| crystal | symmetry | case | theory | volume [Å³/atom] |
|---|---|---|---|---|
| GaAlIn2SbAs3 | Pmm2 | - | optB88-vdW | 28.3 |
| TaNi5 | P-62m | -3% uniaxial strain along [0001] | r2SCAN meta-GGA | 11.4 |
| PtBiTe | Pmn21 | +2.4% uniaxial strain along [001] | DFT (PBEsol) | 26.0 |
| Ag2HgSnS4 | I-42m | -0.5% uniaxial strain along [001] | DFT (PBEsol) | 23.9 |
| CsAsS2 | R-3m | - | MACE-MPA-0 (machine-learned potential) | 27.0 |
| Ti2VSi3 | Amm2 | +1.6% biaxial strain in the (100) plane | HSE06 hybrid DFT | 14.0 |
| SiSn | R-3m | +1% uniaxial strain along [0001] | OFR2 | 26.8 |
| PdNi2InSb | P3m1 | at 7.5 GPa | MACE-MPA-0 (machine-learned potential) | 15.9 |
| Mg2ZrTiO6 | C2/m | - | SevenNet-l3i5 (machine-learned potential) | 11.3 |
| CaZnCuGe2 | I-4m2 | - | DFT-LDA | 17.1 |
| Hf2GaGe3 | R-3m | - | WC | 17.8 |
| In3Ga3Se2STe3 | P1 | - | r²SCAN+D3(BJ) | 28.9 |